First-principles data

clean Mo(110), surface Mo atom (bonded to 10 Mo, and to 2 C and Mo of the adsorbate; 0.1 Å above the adsorbate-free surface's top heavy atom) beside the adsorbed product of the step Mo(CO)6 → Mo(CO)5* + CO*, coverage = 0.89/nm2 by r²SCAN+rVV10 (remark: the product may have lower forms) → shortest bond length Mo-Mo 2.60 Å, longest bond length Mo-Mo 3.41 Å, shortest bond length Mo-C (to the adsorbate) 2.12 Å, longest bond length Mo-C (to the adsorbate) 2.20 Å, bond length Mo-Mo (to the adsorbate) 2.63 Å